Q: What does r2SCAN+rVV10 give for Ca<sub>6</sub>TeSe<sub>5</sub> (C2/m)?
A: The mean Bader atomic volume of calcium is 14.0 Å^3, the mean Bader atomic volume of tellurium is 45.0 Å^3 and the mean Bader atomic volume of selenium is 38.6 Å^3.